First-principles data

cubic K4HgGa12Sb4P6 [I-43m, #217]; DFT-r2SCAN; mass density: 4.82 g/cm3; formation energy with respect to competing phases: 59 meV/atom; cohesion energy: 2.92 eV atom⁻¹